Calculated properties

Within rev-vdW-DF2, the band of the rock of CH3 bonded to Si (the 3rd highest in wavenumber of 3 such; one mode per cell) at the reacting site before the step O-SiMe3* + InMe3 → O-InMe2* + SiMe4 (earlier: SiMe3(NMe2) binds at O-H and loses NMe2 as HNMe2) on SiO2(101) (α-cristobalite, 4.9 single silanols/nm²) (1.6 nm² cell) (remark: not checked against measurements; less sure, as it couples to atoms that were held) is found to have an infrared intensity I_⊥ (per cell, field perpendicular to the surface plane) of 0.0 km/mol.

Within r2SCAN+rVV10, the band of the bend of GeH bonded to Ge and two Si (2 modes per cell) at the reacting site after the step Si2H6(g) → Si2H5* + H* (at two bonded surface atoms (bare Ge and bare Ge)) on H-terminated Si(110) (apart from the reaction site) (1.3 nm² cell) (remark: not checked against measurements; the product may have lower forms) is found to have an infrared intensity I_⊥ (per cell, field perpendicular to the surface plane) of 1.0 km/mol.

The band of the symmetric Ru-C stretch of CH bonded to two C and Ru (one mode per cell) at the reacting site after the step RuCp2 → Ru(C5H5)* + C5H5* on pristine Cu(111) (0.9 nm² cell) was studied in rev-vdW-DF2 (remark: not checked against measurements; the product may have lower forms), where its infrared intensity I_⊥ (per cell, field perpendicular to the surface plane) equals 2.0 km/mol.

Within r2SCAN+rVV10, the band of the rock of CH3 bonded to O (2 modes per cell) at the reacting site before the step OMe* → O* + CH3* (earlier: OMe is adsorbed alone) on pristine Mo(110) (1.1 nm² cell) (remark: not checked against measurements) is found to have an infrared intensity I_⊥ (per cell, field perpendicular to the surface plane) of 0.1 km/mol.

Within rev-vdW-DF2, the band of the antisymmetric Si-N stretch of NH bonded to two Si (one mode per cell) at the reacting site before the step Mo(CO)6 → Mo(CO)5* + CO on β-Si3N4(0001) (NH2: 6.0 nm⁻², NH: 6.0 nm⁻²) (1.5 nm² cell) (remark: not checked against measurements; less sure, as it couples to atoms that were held) is found to have an infrared intensity I_⊥ (per cell, field perpendicular to the surface plane) of 3.5 km/mol.

The band of the bend of SH bonded to Zn (one mode per cell) at the reacting site before the step S-H* + MoO2Cl2 → S-MoO2Cl* + HCl on zincblende ZnS(110) surface with one H2S adsorbed per surface Zn atom and 1/3 of the molecules dissociated to SH + H (1.2 nm² cell) was studied in PBEsol (remark: not checked against measurements; rough, from few k-points), where its IR intensity per cell summed over both in-plane directions equals 19 km/mol.

The band of the antisymmetric Zn-O stretch of O bonded to Al and two Zn (mixed with the skeletal bend at Al bonded to two Cl and two O; one mode per cell) at the reacting site before the step O-AlCl2* + H2O → O-AlCl(OH)* + HCl (earlier: AlCl3 monomer binds at O-H and loses Cl as HCl) on amorphous InGaZnO4 with 6.9 OH per nm² (1.2 nm² cell) was studied in r2SCAN+rVV10 (remark: not checked against measurements; one small patch, and a learned potential made the glass), where its infrared intensity I_⊥ (per cell, field perpendicular to the surface plane) equals 0.4 km/mol.

Within r2SCAN+rVV10, the band of the Hf-O stretch of OH bonded to Hf (one mode per cell) at the reacting site after the step (O)2HfCl2* + H2O → (O)2HfCl(OH)* + HCl (earlier: HfCl4 binds at O-H and loses Cl as HCl, then the grafted group loses Cl as HCl to another O-H) on hydroxylated (-111) surface of monoclinic HfO2 with 2.3 terminal OH/nm² and 2.3 bridging OH/nm² (1.3 nm² cell) (remark: not checked against measurements; the product may have lower forms) is found to have an infrared intensity I_⊥ (per cell, field perpendicular to the surface plane) of 4.2 km/mol.

The band of the Ru-C stretch of CH bonded to two C and Ru (mixed with the skeletal bend at CH bonded to two C and Ru; one mode per cell) at the reacting site before the step C5H5* + H* → CpH (earlier: CpH dissociates at a bond to H) on bare Ru(0001) (1.0 nm² cell) was studied in PBEsol (remark: not checked against measurements), where its infrared intensity I_⊥ (per cell, field perpendicular to the surface plane) equals 0.0 km/mol.

Within rev-vdW-DF2, the band of the antisymmetric deformation of CH3 bonded to N (mixed with the antisymmetric deformation of CH3 bonded to C; scissor of CH2 bonded to C and N; 7 modes per cell) at the reacting site after the step Hf(NEtMe)4 → Hf(NEtMe)3* + NEtMe* on clean p(2×2)-reconstructed Ge(100) surface with asymmetric dimers (1.3 nm² cell) (remark: not checked against measurements; the product may have lower forms) is found to have an infrared intensity I_⊥ (per cell, field perpendicular to the surface plane) of 5.6 km/mol.

The band of the rock of CH3 bonded to Si and W (mixed with the rock of CH3 bonded to Si; the higher in wavenumber of 2 such; one mode per cell) at the reacting site after the step SiMe3(NMe2) → SiMe3* + NMe2* on pristine W(110) (1.1 nm² cell) was studied in r2SCAN+rVV10 (remark: not checked against measurements; the product may have lower forms), where its infrared intensity I_⊥ (per cell, field perpendicular to the surface plane) equals 23 km/mol.

The band of the Hf-Cl stretch of Cl bonded to Hf (the higher in wavenumber of 2 such; one mode per cell) at the reacting site after the step HfCl4 → HfCl3* + Cl* on bare InAs(110) (1.6 nm² cell) was studied in rev-vdW-DF2 (remark: not checked against measurements; the product may have lower forms), where its infrared intensity I_⊥ (per cell, field perpendicular to the surface plane) equals 24 km/mol.